At the WC level, YAu2 in P6/mmm (at 3 GPa) (remark: doubtful) shows a mean magnitude of the group velocity on the Fermi surface of 5.275 10⁵ m/s.